Calculated properties

Compound	Symmetry	Method	Theoretical band gap [eV]
Ti3VSe6	R-3	HSE06	0.52